DFT results

ScZnSi (P63/mmc) / DFT-r2SCAN / absorption of a small sphere in water (400 to 700 nm): 14 μm²/μm³ / absorption of a small sphere in water (700 to 1350 nm): 4.4 μm²/μm³
Mg14CuSb (P-6m2) / DFT-r2SCAN / absorption of a small sphere in water (400 to 700 nm): 7.4 μm²/μm³ / absorption of a small sphere in water (700 to 1350 nm): 1.8 μm²/μm³
Sr3Ge4 (Immm) / DFT-r2SCAN / absorption of a small sphere in water (400 to 700 nm): 10 μm²/μm³ / absorption of a small sphere in water (700 to 1350 nm): 12 μm²/μm³
CaYMg2Au4 (R-3m) / DFT-r2SCAN / absorption of a small sphere in water (400 to 700 nm): 40 μm²/μm³ / absorption of a small sphere in water (700 to 1350 nm): 1.9 μm²/μm³
BaCaBi (P4/nmm) / r2SCAN+rVV10 / absorption of a small sphere in water (400 to 700 nm): 9.6 μm²/μm³ / absorption of a small sphere in water (700 to 1350 nm): 4.3 μm²/μm³
Hf4InSnC2 (P-6m2) / DFT-r2SCAN / absorption of a small sphere in water (400 to 700 nm): 15 μm²/μm³ / absorption of a small sphere in water (700 to 1350 nm): 5.4 μm²/μm³
Ni2TaAl (P63/mmc) / DFT-r2SCAN / absorption of a small sphere in water (400 to 700 nm): 8.1 μm²/μm³ / absorption of a small sphere in water (700 to 1350 nm): 4.0 μm²/μm³
Ba3Pt2Zn9 (Immm) / DFT-r2SCAN / absorption of a small sphere in water (400 to 700 nm): 24 μm²/μm³ / absorption of a small sphere in water (700 to 1350 nm): 6.5 μm²/μm³
Ba2Pt4SnSb3 (P-4m2) / DFT-r2SCAN / absorption of a small sphere in water (400 to 700 nm): 24 μm²/μm³ / absorption of a small sphere in water (700 to 1350 nm): 7.8 μm²/μm³
La2Pt6GeB (I4mm) / DFT-r2SCAN / absorption of a small sphere in water (400 to 700 nm): 14 μm²/μm³ / absorption of a small sphere in water (700 to 1350 nm): 4.0 μm²/μm³
TmH2 (Fm-3m) / DFT-r2SCAN / absorption of a small sphere in water (400 to 700 nm): 7.1 μm²/μm³ / absorption of a small sphere in water (700 to 1350 nm): 35 μm²/μm³
Sr2EuSe3 (P-3m1) / r2SCAN+rVV10 / absorption of a small sphere in water (400 to 700 nm): 1.6 μm²/μm³ / absorption of a small sphere in water (700 to 1350 nm): 1.9 μm²/μm³
V3Ru (Fm-3m) / DFT-r2SCAN / absorption of a small sphere in water (400 to 700 nm): 9.2 μm²/μm³ / absorption of a small sphere in water (700 to 1350 nm): 3.1 μm²/μm³
SrNiRuGa2 (I-4m2) / DFT-r2SCAN / absorption of a small sphere in water (400 to 700 nm): 20 μm²/μm³ / absorption of a small sphere in water (700 to 1350 nm): 5.1 μm²/μm³
Sr2Rh4Sn3 (Cmce) / DFT-r2SCAN / absorption of a small sphere in water (400 to 700 nm): 21 μm²/μm³ / absorption of a small sphere in water (700 to 1350 nm): 5.5 μm²/μm³
Ba4Bi3O11 (Amm2) / DFT-r2SCAN / absorption of a small sphere in water (400 to 700 nm): 8.9 μm²/μm³ / absorption of a small sphere in water (700 to 1350 nm): 3.8 μm²/μm³